Simulation summary

| Formula | Case | Theory | Remark | Surface stress component parallel to the 6.69 Å lattice vector (positive = tensile) [N/m] | Diagonal component of the surface stress tensor perpendicular to the 6.69 Å lattice vector (tension taken as positive) [N/m] | Surface shear stress magnitude along the 6.69 Å cell vector [N/m] |
|---|---|---|---|---|---|---|
| vacuum-separated HfO₂ (1̄11) slab containing 8 cation layers and constructed from the monoclinic structure (space group P21/c) | 4 O replaced by 2 F apiece on each surface per 44 Å² cell | r²SCAN+rVV10 | not checked against measurements | 0.03 | -1.01 | 0.70 |